* wurtzite GaN, (In_{Ga} + Mn_{Ga}) complex, charge +2, spin 1, about C1 symmetry, nucleus: N with 1 Mn at 1.82 Å and 3 Ga at 2.04 Å, 1.82 Å from the atom with the most spin, mean of 2 alike: HSE ¹⁴N A-tensor eigenvalue of smallest magnitude -0.60 MHz, ¹⁴N principal hyperfine coupling constant (middle by magnitude) -0.97 MHz, largest-magnitude principal value of the ¹⁴N hyperfine tensor -8.28 MHz, core-polarization correction to the ¹⁴N Fermi-contact hyperfine coupling 2.18 MHz
* w-AlN, (B_{Al} + Li_{Al}) complex, charge -1, spin 1/2, about C1 symmetry, nucleus: N with 4 Al at 1.88 to 1.90 Å, 2.93 Å from the atom with the most spin: HSE ¹⁴N A-tensor eigenvalue of smallest magnitude 0.47 MHz, ¹⁴N principal hyperfine coupling constant (middle by magnitude) 0.48 MHz, largest-magnitude principal value of the ¹⁴N hyperfine tensor 4.76 MHz, core-polarization correction to the ¹⁴N Fermi-contact hyperfine coupling -1.24 MHz
* β-Si3N4 (P63/m), Tc_{Si}, charge +1, spin 1, about Cs symmetry, nucleus: N with 2 Si at 1.76 Å and 1 Tc at 1.92 Å, 1.92 Å from the atom with the most spin: HSE ¹⁴N A-tensor eigenvalue of smallest magnitude -3.15 MHz, ¹⁴N principal hyperfine coupling constant (middle by magnitude) 4.59 MHz, largest-magnitude principal value of the ¹⁴N hyperfine tensor -4.89 MHz, core-polarization correction to the ¹⁴N Fermi-contact hyperfine coupling -3.17 MHz